Calculations on the conversion of adsorbed IrF2 and adsorbed hydrogen into adsorbed IrF and adsorbed HF on Al/Ir-terminated IrAl(110) with RPBE//rev-vdW-DF2 (remark: this method puts whole depositions too far uphill) yield a reaction energy relative to isolated adsorbed species, without coadsorbate interactions of 0.31 eV.
With RPBE//rev-vdW-DF2, we obtain for the loss of one H atom from adsorbed CHCHCCHO to the Cu(111) surface, leaving CHCHCCO* and H* (remark: not checked against measurements) a reaction energy relative to isolated adsorbed species, without coadsorbate interactions of 0.22 eV.